DFT results

1. Mg₃Ag₄In₂Ga₂ (P3̄m1): DFT-r2SCAN width of hyperbolic range 0.00 eV, mean interband ε2 from 800 to 2500 nm 48
2. ordered Hf₀.₅Ti₂.₅Zn₂ (P4/mmm): DFT-r2SCAN width of hyperbolic range 0.00 eV, mean interband ε2 from 800 to 2500 nm 37
3. Mg₄WRh₅ (P4/mmm): DFT-r2SCAN width of hyperbolic range 0.00 eV, mean interband ε2 from 800 to 2500 nm 36
4. Y₂NiPt (Pmn2₁): DFT-r2SCAN width of hyperbolic range 0.00 eV, mean interband ε2 from 800 to 2500 nm 35
5. La₂VAgN (P4/mmm): DFT-r2SCAN width of hyperbolic range 0.00 eV, mean interband ε2 from 800 to 2500 nm 23
6. Mg5Au (Cmcm): DFT-r2SCAN width of hyperbolic range 0.00 eV, mean interband ε2 from 800 to 2500 nm 57
7. Hf₆GeSb₂ (P6̄2m): DFT-r2SCAN width of hyperbolic range 0.00 eV, mean interband ε2 from 800 to 2500 nm 33
8. Y₅Ru₄Zn (P4/mmm): DFT-r2SCAN width of hyperbolic range 0.00 eV, mean interband ε2 from 800 to 2500 nm 16
9. Mn3Fe5 (Cmmm): DFT-r2SCAN width of hyperbolic range 0.00 eV, mean interband ε2 from 800 to 2500 nm 49
10. Nb₃In (Cmcm): DFT-r2SCAN width of hyperbolic range 0.00 eV, mean interband ε2 from 800 to 2500 nm 49
11. Zr4InSbN2 (P-6m2): DFT-r2SCAN width of hyperbolic range 0.00 eV, mean interband ε2 from 800 to 2500 nm 33
12. Mg2Pd2Si (C2/c): DFT-r2SCAN width of hyperbolic range 0.00 eV, mean interband ε2 from 800 to 2500 nm 33
13. Ta₃Mo₄ (R3̄m): DFT-r2SCAN width of hyperbolic range 0.00 eV, mean interband ε2 from 800 to 2500 nm 41
14. CaRh₂Ge (P6₃/mmc): DFT-r2SCAN width of hyperbolic range 0.00 eV, mean interband ε2 from 800 to 2500 nm 39
15. CuZn₃Ga (Cmcm): DFT-r2SCAN width of hyperbolic range 0.00 eV, mean interband ε2 from 800 to 2500 nm 42
16. CaLaPd8B2 (P6/mmm): DFT-r2SCAN width of hyperbolic range 0.00 eV, mean interband ε2 from 800 to 2500 nm 36